Calculated properties

HSE06 gives Tc on Al's site in wurtzite AlN (P63mc) (charge +2, spin 1, about C3v symmetry, nucleus: Al with 4 N at 1.86 to 1.97 Å, 3.07 Å from the atom with the most spin, mean of 3 alike) a quadrupole coupling constant CQ(²⁷Al) of 10.7 MHz, a quadrupolar asymmetry parameter ηQ of 0.34, a ∫(ρ↑ − ρ↓) dV over the atom's Voronoi cell of 0.010 electrons, a Ns↑ − Ns↓ in the atom's PAW sphere of 0.003 electrons, a p-projected spin magnetization within the atom's PAW sphere of 0.005 electrons and an integrated d spin density inside the atomic PAW sphere of 0.002 electrons.